Calculated properties

Compound; Space group; System; Method; Remark; Result
gaseous Ge(SMe)4; -; name: tetrakis(methanethiolato)germane; binary-encounter-Bethe (BEB) theory on Hartree-Fock orbitals with an ωB97M-V threshold; not checked against measurements; "Maxwellian electron-impact ionization rate coefficient at Te = 2 eV 1.4e-15 m³/s; Maxwellian electron-impact ionization rate coefficient at Te = 3 eV 9.3e-15 m³/s"
InGaZnO4; P2/m; Rh-on-Ga substitution, Ga and Zn ordered in rows, charge 0, spin 1, about Cs symmetry, nucleus: In with 6 O at 2.16 to 2.24 Å, 3.67 Å from the atom with the most spin; r2SCAN on HSE06 geometries; the isotropic part lacks core polarization; "isotropic hyperfine coupling constant a_iso for ¹¹⁵In 3.56 MHz; axial component of the ¹¹⁵In hyperfine tensor, (A∥ − a_iso)/2 0.50 MHz"
clean Si(001)-(2×1) surface; -; "band of the antisymmetric Ge-H stretch of GeH2 bonded to Ge (mixed with the antisymmetric Ge-H stretch of GeH2 bonded to two Ge; one mode per cell) at the reacting site after the step Ge2H6(g) → Ge2H5* + H* (at the two atoms of one dimer (bare Ge and bare Ge)), 2.4 nm² surface cell"; rev-vdW-DF2; "not checked against measurements; the product may have lower forms"; IR intensity per cell from the dynamic dipole normal to the surface 62 km/mol
ZnO; -; pair made of an Ag-on-Zn substitution and an Al-on-Zn substitution, charge +1, C1 symmetry, atom: the defect's Al, with 4 O as neighbours; DFT (r2SCAN); -; "largest principal self-force constant with all other atoms frozen 28.0 eV/Å²; on-site IFC (intermediate axis, other atoms fixed) 24.7 eV/Å²; self-force constant along the softest principal axis with the rest of the lattice frozen 23.5 eV/Å²"
interfacial Mo in the Rh(111)/Ta-TaN(0001) coincidence interface (Ta-terminated TaN, WC structure type); -; one impurity atom per 1.00 nm², near-coincidence match of 16:13 surface cells, in-plane rotation 13.9°, misfit accommodated by straining TaN 1.5% and 1.5%; RPBE; "the same calculation in r2SCAN missed its lab check; an idealized interface, with no sites tried inside the TaN; the conductor would break within itself first"; Rice-Wang ΔW_sep per solute, solute retained on the cleaved TaN surface (< 0 embrittling) 1.41 eV
adsorbate-free amorphous HfO2; -; ligand transfer O* + MoF6 → O-MoF5* + F*, which hands F to a top Hf atom (originally bonded to 5 O), 1.19 nm² supercell; r2SCAN+rVV10; "one patch of a glass that a learned potential made; the saddle may be that of another motion"; "ZPE correction to the activation energy from the adsorbed state -0.01 eV; ZPE correction to ETS (referenced to separated reactants) 0.04 eV"
amorphous In-Ga-Zn oxide (In:Ga:Zn = 2:1:2); -; In atom (bonded to 6 O at 2.05 to 2.48 Å), defect-free, quenched sample 7; DFT (r2SCAN); "such values missed their lab check, which had only other elements; a learned potential made the glass"; "¹¹⁵In quadrupolar coupling constant C_Q -308 MHz; EFG tensor asymmetry 0.21"
reaction of Ti(NH2)2I2 with NH3 to form Ti(NH2)3I and HI in the gas phase; -; -; ωB97X-D3(BJ); -; "entropy of reaction at 298 K and 1 bar -7.6 J/(mol K); ΔZPE_rxn -11.5 kJ/mol"
V_O defect in the interface region of HfSiO4 on Si(001); -; 7.1 Å into the amorphous HfSiO4 from interface 1, the upper (001) face of Si against HfSiO4, total charge 0, reaction: the O vacancy + H2 → 2 H on its cations; HISS; "one path at one site in one model; not checked against measurements"; "energy of the reaction-path starting point relative to the neutral site and H2 at infinite separation -0.20 eV; ETS relative to neutral site + H2(g) 0.50 eV; energy of the final state with respect to the neutral site plus free H2 -0.89 eV"
amorphous indium-zinc oxide (1:5 In:Zn); -; In atom (bonded to 6 O at 2.08 to 2.36 Å), pristine structure from quench run 5; HSE06 on r2SCAN geometries; "such values missed their lab check, which had only other elements; a learned potential made the glass"; ¹¹⁵In quadrupolar coupling constant C_Q 197 MHz
CH3OH* → CH2OH* + H* on Ir(111) precovered with 2.9 PF3/nm²; -; supercell area of 1.03 nm²; harmonic transition-state theory on rev-vdW-DF2; this method missed its lab check on clean surfaces' barriers; "log10 of the rate constant of the forward reaction in s⁻¹ at 200 °C 6.3; log10 of the rate constant of the forward reaction in s⁻¹ at 300 °C 7.5; log10 of the rate constant of the forward reaction in s⁻¹ at 400 °C 8.3; common logarithm of the rate constant of the back reaction in s⁻¹ per site, at 300 °C and unit coverages 5.7"
AlP (F-43m) at a substitutional Be doping level of 3.8×10²⁰ cm⁻³ (Al-site dopant fraction x = 1.56%); -; periodically doped with neutral impurities, r2SCAN cell parameters from before doping, excluding SOC; TASK on r2SCAN geometries; the same calculation in HSE06 missed its lab check; "m*_opt (holes) 0.644 mₑ; unscreened plasma energy ħω_p 0.902 eV"
aqueous OH⁻ attack on the Sn-O bond joining Sn(OH)3 and OSn(OH)2CH3 in a tin-oxo resist cluster model; -; extra explicit H2O: 3, etchant: 1 mol/L, reaction type: hydrolysis; ωB97M-V/SMD//B3LYP-D4; "this method missed its lab check; includes the metal's uptake of water; the metal may hold too few waters; forms with a further bridge, which can be much lower, were left out"; "G_rel of the reactant complex (RC) at 25 °C, with the infinitely separated reactants set to zero -101.6 kJ/mol; ΔGTS relative to the free reactants for Sn–O bond scission at 25 °C -66.0 kJ/mol; Gibbs free energy of the product complex relative to the separated reactants at 25 °C -83.4 kJ/mol"
bare (111)-oriented copper surface; -; "C atom (in a molecule with no bond to the surface; bonded to 2 H and 2 C) of intact adsorbed Si(nPr)Cl3, coverage = 1.14/nm2"; RPBE ΔSCF on r2SCAN+rVV10 geometries; "its lab check passed, but had no case like this; at best metastable, as a reacted form is lower"; binding energy of the C 1s photoemission line (zero at the Fermi level, calibrated using one measured line) 285.06 eV
added Hf atom in a-W4N; -; geometry-optimized from the largest cavities, site average; DFT (r2SCAN); "this method missed its lab check; a learned potential made the glass; the glass settled further at some sites; single hops understate the barrier to diffusion"; "Em of the easiest single hop 3.19 eV; E_sol(TS) of the lowest-barrier hop, ref. bulk Hf 3.06 eV"
thermal ALD of nickel on Ni(111) from Ni(1-dimethylamino-2-propoxide)2 with H2O2 as co-reactant; -; doses: 10 Pa for 2 s then 100 Pa for 10 s, with 5 s purges, dmap: 1-dimethylamino-2-propoxide; a mean-field microkinetic model on optB88-vdW//rev-vdW-DF2 (worse than guessing on published processes); "this model missed its lab check; the model has no sink for the precursor's carbon, so any that stays limits growth; unlimited, CVD-like growth from an endless supply of gas, with solid C favoured"; "net growth per cycle of nickel at a deposition temperature of 300 °C 51 atoms/nm²; net growth per cycle of nickel at a deposition temperature of 400 °C 87 atoms/nm²"